Formula & Symmetry & Functional & Formation energy per atom [eV per atom] \\
\hline
BaBiAgSSe₂ & Cmcm, No. 63 & r²SCAN & -1.05 \\